Relaxed structures from a DFT study of Cl on S's site at the Zn core of the 30° Shockley partial in ZnS (F-43m)

They can include metastable forms and reference structures, such as a clean host or a free molecule. Learned potentials proposed many of the starting structures, and made any amorphous part.

The defect in the dipole's cell (ClS287Zn288, net moment 1 μB), relaxed in r2SCAN:
576
Lattice="20.4859 -18.6917 0.9476 19.2474 18.6917 -1.1336 0 0 15.2456" pbc="T T T"
Zn 12.668 9.673 -0.459
Zn 25.899 9.771 -0.528
S 12.694 12.032 -0.457
S 25.897 12.076 -0.486
S 21.553 5.83 -0.368
Zn 17.107 6.576 -0.365
Zn 23.726 6.639 -0.432
S 17.101 8.918 -0.397
S 23.714 8.955 -0.442
Zn 19.301 9.706 -0.393
S 19.317 12.041 -0.371
Zn 14.912 12.791 -0.383
Zn 21.52 12.843 -0.4
Zn 21.608 3.504 -0.287
S 21.554 15.172 -0.333
Zn 17.184 15.93 -0.294
Zn 19.602 0.383 -0.101
Zn 12.992 0.327 -0.025
Zn 17.556 -2.729 0.088
Zn 24.191 -2.741 0.104
S 15.389 -3.519 0.166
S 28.75 -3.441 0.214
Zn 28.739 -5.826 0.305
S 13.265 -6.653 0.358
Zn 11.036 -2.73 0.39
Zn 8.857 -5.835 0.556
S 35.447 -3.553 0.635
S 8.84 -3.541 0.641
Zn 30.985 -2.737 0.566
Zn 4.519 -2.707 0.746
S 37.782 -0.418 0.764
Zn 35.617 0.373 0.814
S 4.585 -0.375 0.852
S 31.125 -0.363 0.878
Zn 2.426 0.408 0.92
Zn 9.139 0.307 0.965
S 35.743 2.706 0.995
Zn 4.837 3.515 1.097
Zn 31.629 3.635 1.116
S 9.326 2.675 1.221
S 31.434 5.894 1.188
Cl 29.225 2.89 1.334
Zn 7.123 6.591 1.253
S 11.561 5.76 1.413
Zn 26.996 6.702 1.352
S 27.011 8.997 1.368
Zn 24.812 12.871 1.432
Zn 11.573 3.371 1.462
S 18.241 5.819 1.547
S 24.846 5.855 1.474
Zn 13.765 6.541 1.493
Zn 20.429 6.606 1.537
S 13.777 8.9 1.453
S 20.414 8.936 1.511
Zn 15.984 9.677 1.506
Zn 22.605 9.738 1.47
S 16.01 12.024 1.523
S 22.612 12.06 1.498
Zn 18.219 12.812 1.539
S 16.118 2.705 1.604
S 22.734 2.714 1.625
Zn 18.299 3.483 1.628
Zn 24.879 3.545 1.553
S 18.264 15.151 1.606
Zn 20.478 15.957 1.583
S 27.208 -0.413 1.746
S 20.722 -0.403 1.819
Zn 16.31 0.371 1.814
Zn 22.884 0.386 1.793
S 14.166 -0.414 1.885
S 23.085 -15.946 2.031
S 18.683 -3.51 2.002
S 25.337 -3.505 2.031
Zn 20.864 -2.734 1.98
Zn 29.286 0.452 2.012
Zn 18.709 -15.178 2.068
S 18.762 -12.848 2.133
S 25.375 -12.829 2.119
Zn 20.973 -12.057 2.104
S 20.985 -9.722 2.121
Zn 23.192 -8.95 2.126
S 16.554 -6.622 2.148
S 23.18 -6.608 2.088
Zn 25.385 -5.854 2.125
Zn 18.742 -5.836 2.089
Zn 27.539 -2.757 2.071
Zn 14.259 -2.73 2.068
Zn 14.417 -12.038 2.219
S 27.623 -9.736 2.192
Zn 16.587 -8.939 2.169
S 29.851 -6.611 2.227
S 14.389 -9.736 2.253
Zn 29.838 -8.983 2.281
Zn 12.159 -5.867 2.271
S 12.124 -3.583 2.26
Zn 9.971 -8.929 2.396
S 9.955 -6.633 2.445
Zn 32.076 -5.886 2.39
S 32.121 -3.526 2.454
Zn 34.362 -2.783 2.547
S 5.581 -3.506 2.639
Zn 7.796 -2.693 2.567
S 7.835 -0.388 2.75
S 34.527 -0.437 2.713
Zn 38.885 0.387 2.682
S 1.321 -0.395 2.818
Zn 32.381 0.348 2.781
Zn 5.707 0.407 2.763
Zn 34.688 3.506 2.915
S 5.931 2.746 3.003
S 32.462 2.698 3.016
Zn 8.202 3.435 3.112
Zn 30.359 6.683 3.128
S 8.22 5.808 3.167
S 28.137 5.956 3.244
Zn 10.446 6.543 3.302
S 10.455 8.916 3.252
Zn 25.899 9.77 3.287
S 25.897 12.075 3.326
S 12.764 2.666 3.41
S 14.91 5.8 3.41
S 21.553 5.83 3.444
Zn 17.106 6.576 3.446
Zn 23.727 6.639 3.389
S 17.101 8.918 3.415
S 23.714 8.955 3.37
Zn 12.668 9.672 3.351
Zn 19.3 9.706 3.419
S 12.693 12.03 3.353
S 19.316 12.041 3.441
Zn 14.911 12.791 3.43
Zn 21.519 12.843 3.412
S 19.439 2.712 3.546
S 25.988 2.71 3.451
Zn 14.951 3.451 3.488
Zn 21.609 3.503 3.525
Zn 28.015 3.724 3.494
S 21.554 15.172 3.479
Zn 17.183 15.93 3.52
S 10.931 -0.541 3.697
S 17.442 -0.403 3.735
S 23.987 -0.411 3.723
Zn 19.603 0.383 3.713
Zn 26.137 0.365 3.685
Zn 12.991 0.327 3.787
Zn 22 -15.17 3.94
S 21.997 -3.509 3.898
Zn 17.557 -2.729 3.901
Zn 24.188 -2.746 3.92
S 19.78 -15.968 3.966
S 22.063 -12.831 4.006
Zn 17.682 -12.059 4.045
Zn 24.282 -12.057 4.024
S 24.304 -9.71 4.035
Zn 19.881 -8.947 4.028
S 19.859 -6.616 3.997
S 26.529 -6.592 4.041
Zn 22.055 -5.845 3.988
S 15.389 -3.519 3.978
S 28.762 -3.433 4.01
S 15.473 -12.862 4.112
S 17.68 -9.734 4.069
Zn 26.522 -8.954 4.088
Zn 15.44 -5.833 4.057
Zn 28.74 -5.818 4.112
Zn 13.291 -8.952 4.17
S 13.265 -6.653 4.17
Zn 11.035 -2.73 4.202
S 11.081 -9.713 4.287
Zn 8.856 -5.835 4.368
Zn 31.016 -2.781 4.369
S 35.447 -3.554 4.454
S 8.84 -3.541 4.453
Zn 4.518 -2.707 4.558
S 37.786 -0.419 4.583
Zn 35.619 0.369 4.641
Zn 29.255 0.61 4.605
S 4.585 -0.375 4.664
S 31.288 -0.441 4.706
Zn 2.426 0.408 4.732
Zn 9.138 0.307 4.776
S 35.744 2.703 4.805
Zn 4.836 3.515 4.908
Zn 31.465 3.598 4.941
S 9.325 2.675 5.033
S 31.454 5.892 5.004
Zn 7.123 6.591 5.064
S 29.274 2.847 5.173
S 11.561 5.759 5.225
Zn 27.012 6.706 5.185
S 27.012 8.999 5.184
Zn 24.812 12.871 5.244
Zn 11.573 3.371 5.274
S 24.855 5.849 5.284
Zn 13.765 6.541 5.304
Zn 20.429 6.605 5.349
S 13.777 8.9 5.265
S 20.413 8.936 5.323
Zn 15.983 9.676 5.318
Zn 22.605 9.737 5.283
S 16.01 12.023 5.336
S 22.612 12.06 5.31
S 16.118 2.705 5.415
S 22.728 2.714 5.44
Zn 18.299 3.483 5.44
Zn 24.876 3.53 5.361
S 18.241 5.819 5.359
Zn 18.219 12.812 5.351
S 18.265 15.15 5.419
Zn 20.478 15.957 5.395
S 20.721 -0.403 5.636
S 27.38 -0.359 5.576
Zn 16.31 0.372 5.626
Zn 22.882 0.387 5.616
S 14.166 -0.413 5.696
S 23.084 -15.946 5.842
S 18.684 -3.509 5.814
S 25.367 -3.482 5.837
Zn 20.866 -2.734 5.792
Zn 18.708 -15.179 5.878
S 18.763 -12.847 5.944
S 25.375 -12.829 5.93
Zn 20.973 -12.055 5.915
S 20.988 -9.718 5.932
Zn 23.196 -8.943 5.937
S 23.19 -6.599 5.899
Zn 18.743 -5.835 5.9
Zn 25.396 -5.836 5.934
Zn 14.259 -2.73 5.88
Zn 27.572 -2.708 5.866
Zn 14.419 -12.041 6.032
S 27.622 -9.737 6.003
Zn 16.588 -8.938 5.98
S 16.556 -6.62 5.96
S 29.85 -6.612 6.036
S 14.394 -9.736 6.064
Zn 29.837 -8.984 6.091
Zn 12.16 -5.867 6.083
S 12.124 -3.583 6.071
Zn 9.973 -8.929 6.21
Zn 32.078 -5.901 6.207
S 9.955 -6.632 6.256
S 32.123 -3.544 6.281
Zn 34.358 -2.78 6.364
Zn 7.795 -2.693 6.379
S 5.581 -3.507 6.45
S 34.513 -0.433 6.543
Zn 38.887 0.388 6.497
S 1.323 -0.395 6.631
S 7.835 -0.388 6.561
Zn 5.706 0.407 6.575
Zn 32.376 0.414 6.609
Zn 34.702 3.518 6.725
S 5.931 2.746 6.815
S 32.49 2.731 6.826
Zn 8.202 3.435 6.923
Zn 30.348 6.676 6.923
S 8.22 5.808 6.978
Zn 28.132 3.617 7.081
S 28.144 5.912 7.059
Zn 10.446 6.542 7.113
S 10.454 8.916 7.063
Zn 25.9 9.769 7.103
S 25.897 12.074 7.139
S 12.763 2.667 7.221
S 14.909 5.801 7.222
Zn 23.733 6.634 7.195
S 17.101 8.918 7.227
S 23.715 8.952 7.181
Zn 12.668 9.668 7.165
Zn 19.3 9.706 7.23
S 12.694 12.026 7.171
Zn 14.911 12.79 7.242
Zn 21.519 12.842 7.223
S 26.012 2.742 7.263
Zn 14.951 3.451 7.3
Zn 21.608 3.505 7.338
S 21.555 5.832 7.256
Zn 17.106 6.576 7.258
S 19.316 12.041 7.253
S 21.554 15.172 7.291
Zn 17.184 15.929 7.333
Zn 26.179 0.427 7.435
S 19.438 2.713 7.359
S 10.931 -0.541 7.508
S 17.44 -0.402 7.547
S 24.037 -0.399 7.522
Zn 19.601 0.384 7.526
Zn 12.99 0.328 7.598
S 22.011 -3.5 7.707
Zn 17.557 -2.728 7.712
Zn 24.205 -2.738 7.721
S 19.781 -15.967 7.777
Zn 22 -15.169 7.752
S 22.063 -12.83 7.817
Zn 24.282 -12.057 7.835
S 24.304 -9.709 7.846
Zn 19.886 -8.941 7.839
S 19.865 -6.61 7.808
Zn 22.062 -5.838 7.797
S 15.389 -3.519 7.79
S 28.753 -3.439 7.822
S 15.484 -12.853 7.926
Zn 17.688 -12.053 7.858
S 17.685 -9.728 7.88
Zn 26.521 -8.954 7.899
S 26.527 -6.592 7.852
Zn 15.44 -5.833 7.868
Zn 28.739 -5.824 7.922
Zn 13.29 -8.955 7.98
S 13.265 -6.655 7.981
Zn 11.035 -2.73 8.014
S 11.081 -9.716 8.099
Zn 8.856 -5.835 8.18
Zn 30.992 -2.788 8.173
S 35.447 -3.554 8.267
S 8.84 -3.542 8.264
Zn 4.518 -2.707 8.37
S 37.785 -0.42 8.398
S 4.585 -0.375 8.476
S 31.2 -0.415 8.479
Zn 2.426 0.409 8.545
Zn 35.621 0.374 8.454
Zn 9.138 0.308 8.587
S 35.752 2.706 8.62
Zn 4.836 3.516 8.72
Zn 31.476 3.595 8.743
S 9.325 2.675 8.844
S 31.449 5.891 8.811
Zn 29.258 0.61 8.897
Zn 7.123 6.592 8.876
S 29.264 2.859 8.972
S 11.56 5.76 9.036
Zn 27.023 6.684 8.976
S 27.015 8.985 8.992
Zn 11.573 3.371 9.085
S 24.856 5.852 9.097
Zn 13.765 6.541 9.117
S 13.777 8.9 9.08
S 20.414 8.936 9.134
Zn 15.983 9.676 9.13
Zn 22.606 9.736 9.092
S 16.009 12.023 9.149
S 22.612 12.059 9.121
Zn 24.812 12.872 9.055
S 16.117 2.706 9.227
S 22.738 2.716 9.248
Zn 24.888 3.537 9.162
S 18.242 5.82 9.17
Zn 20.43 6.606 9.159
Zn 18.219 12.811 9.163
S 18.265 15.15 9.232
Zn 20.478 15.957 9.207
Zn 18.298 3.484 9.251
S 20.734 -0.4 9.44
S 27.32 -0.39 9.4
Zn 16.308 0.373 9.437
Zn 22.898 0.39 9.408
S 14.164 -0.413 9.507
S 18.689 -3.507 9.624
Zn 20.871 -2.731 9.6
S 23.085 -15.945 9.654
Zn 18.714 -15.177 9.691
S 25.375 -12.829 9.742
Zn 20.976 -12.054 9.727
S 20.989 -9.717 9.744
Zn 23.196 -8.944 9.748
S 23.187 -6.6 9.71
Zn 18.745 -5.834 9.711
Zn 25.393 -5.844 9.746
S 25.36 -3.489 9.651
Zn 27.569 -2.754 9.691
Zn 14.259 -2.73 9.691
S 18.767 -12.845 9.756
Zn 14.414 -12.042 9.839
S 27.622 -9.736 9.814
Zn 16.588 -8.937 9.791
S 16.557 -6.619 9.77
S 29.849 -6.611 9.848
S 14.394 -9.736 9.875
Zn 29.838 -8.984 9.902
Zn 12.159 -5.868 9.893
S 12.124 -3.583 9.882
Zn 9.97 -8.931 10.017
Zn 32.075 -5.892 10.017
S 9.954 -6.634 10.068
S 32.114 -3.529 10.086
Zn 34.354 -2.781 10.172
Zn 7.796 -2.693 10.19
S 5.581 -3.506 10.262
S 34.488 -0.431 10.345
Zn 38.885 0.388 10.312
S 1.321 -0.395 10.444
S 7.836 -0.388 10.373
Zn 5.708 0.407 10.386
Zn 32.355 0.413 10.399
Zn 34.703 3.518 10.531
S 5.931 2.747 10.626
S 32.486 2.729 10.637
Zn 8.203 3.436 10.735
Zn 30.349 6.68 10.724
S 8.22 5.808 10.789
Zn 28.12 3.627 10.874
S 28.145 5.915 10.874
Zn 10.446 6.544 10.925
S 10.454 8.918 10.875
Zn 25.901 9.768 10.905
S 25.898 12.073 10.948
S 12.763 2.667 11.033
S 14.91 5.8 11.034
Zn 23.732 6.636 11.003
S 17.102 8.918 11.038
S 23.715 8.954 10.992
Zn 12.667 9.675 10.977
Zn 19.301 9.706 11.041
S 12.69 12.035 10.983
Zn 21.52 12.842 11.034
S 26.009 2.741 11.077
Zn 14.95 3.451 11.111
Zn 21.61 3.504 11.144
S 21.556 5.831 11.066
Zn 17.106 6.576 11.069
S 19.317 12.04 11.064
Zn 14.91 12.793 11.054
S 21.555 15.171 11.101
Zn 17.181 15.93 11.143
S 19.44 2.713 11.168
S 10.931 -0.541 11.32
S 24.017 -0.405 11.333
Zn 19.603 0.384 11.329
Zn 26.148 0.429 11.272
S 17.442 -0.402 11.355
Zn 12.991 0.328 11.41
S 22.006 -3.503 11.519
Zn 17.558 -2.728 11.521
Zn 24.199 -2.743 11.537
S 19.784 -15.967 11.591
Zn 22.002 -15.169 11.564
S 22.064 -12.83 11.63
Zn 24.283 -12.057 11.647
S 19.863 -6.611 11.619
Zn 22.059 -5.84 11.609
S 15.39 -3.518 11.6
S 28.751 -3.446 11.643
S 15.482 -12.854 11.735
Zn 17.687 -12.054 11.667
S 17.684 -9.729 11.692
S 24.304 -9.71 11.658
Zn 26.521 -8.956 11.711
Zn 19.884 -8.943 11.65
S 26.525 -6.594 11.665
Zn 15.441 -5.832 11.678
Zn 28.739 -5.832 11.737
Zn 13.29 -8.954 11.788
S 13.266 -6.654 11.792
Zn 11.035 -2.73 11.825
S 11.081 -9.714 11.909
Zn 8.857 -5.835 11.99
Zn 30.99 -2.787 11.99
S 35.442 -3.55 12.077
S 8.84 -3.542 12.075
Zn 4.519 -2.707 12.181
S 37.77 -0.418 12.207
S 4.587 -0.375 12.287
S 31.181 -0.407 12.287
Zn 35.601 0.371 12.263
Zn 9.138 0.308 12.399
Zn 2.428 0.409 12.355
S 35.75 2.704 12.427
Zn 4.837 3.515 12.531
Zn 31.478 3.607 12.545
S 31.45 5.896 12.617
S 9.325 2.675 12.655
Zn 7.124 6.591 12.687
Zn 29.246 0.6 12.79
S 29.266 2.854 12.78
S 11.561 5.76 12.848
Zn 27.016 6.7 12.776
S 27.013 8.995 12.802
Zn 11.573 3.372 12.896
S 24.856 5.855 12.908
Zn 13.765 6.541 12.927
S 13.777 8.901 12.888
S 20.414 8.936 12.945
Zn 15.984 9.676 12.94
Zn 22.606 9.737 12.902
S 22.612 12.06 12.932
Zn 24.812 12.871 12.865
S 16.118 2.705 13.038
Zn 24.876 3.54 12.972
S 18.242 5.819 12.981
Zn 20.429 6.606 12.969
S 16.011 12.023 12.957
Zn 18.22 12.811 12.973
S 18.266 15.15 13.04
Zn 20.479 15.957 13.016
S 22.733 2.715 13.06
Zn 18.3 3.483 13.061
S 20.721 -0.403 13.249
S 27.298 -0.399 13.206
Zn 16.311 0.372 13.247
Zn 22.88 0.388 13.22
S 14.166 -0.413 13.318
S 18.685 -3.509 13.435
Zn 20.866 -2.734 13.412
S 23.086 -15.945 13.466
Zn 18.714 -15.177 13.502
Zn 20.974 -12.055 13.539
S 23.185 -6.603 13.522
Zn 18.743 -5.835 13.522
S 25.353 -3.492 13.466
Zn 27.563 -2.763 13.514
Zn 14.26 -2.729 13.502
S 18.763 -12.846 13.568
S 25.376 -12.829 13.553
Zn 14.419 -12.039 13.648
S 20.987 -9.719 13.555
S 27.623 -9.737 13.625
Zn 16.588 -8.937 13.601
Zn 23.194 -8.946 13.56
S 16.555 -6.62 13.582
Zn 25.39 -5.847 13.56
S 14.393 -9.734 13.686
Zn 29.838 -8.984 13.716
S 29.849 -6.611 13.662
Zn 12.16 -5.867 13.704
S 12.125 -3.583 13.693
Zn 9.972 -8.929 13.827
Zn 32.072 -5.882 13.832
S 9.955 -6.632 13.879
S 32.104 -3.516 13.907
Zn 34.348 -2.779 13.985
Zn 7.796 -2.693 14.002
S 5.582 -3.507 14.073
Zn 38.887 0.388 14.114
S 7.836 -0.388 14.184
S 34.469 -0.427 14.159
Zn 5.708 0.407 14.198
Zn 32.325 0.398 14.236
S 1.322 -0.395 14.251
Zn 34.712 3.518 14.338
S 5.931 2.746 14.438
S 32.484 2.724 14.433
Zn 8.203 3.436 14.547
Zn 30.359 6.686 14.527
Zn 28.037 3.692 14.55
S 8.22 5.808 14.601
S 28.144 5.943 14.687
Zn 10.446 6.543 14.737
S 10.455 8.917 14.687
S 12.764 2.667 14.844
S 14.91 5.8 14.844
S 26.006 2.74 14.893
Zn 14.951 3.45 14.922
S 19.439 2.712 14.98
S 10.932 -0.541 15.131
S 24.001 -0.402 15.139
Zn 26.14 0.422 15.07
S 17.441 -0.403 15.168
S 22 -3.505 15.331
S 19.781 -15.967 15.402
Zn 22.001 -15.17 15.375
S 22.063 -12.831 15.441
S 19.86 -6.613 15.43
Zn 22.056 -5.842 15.421
S 15.476 -12.854 15.548
Zn 17.685 -12.055 15.48
Zn 24.282 -12.058 15.458
S 17.681 -9.73 15.503
S 24.304 -9.711 15.469
Zn 26.521 -8.956 15.522
Zn 19.883 -8.944 15.462
S 26.526 -6.595 15.476
Zn 15.441 -5.833 15.49
Zn 13.291 -8.952 15.6
S 11.081 -9.711 15.721
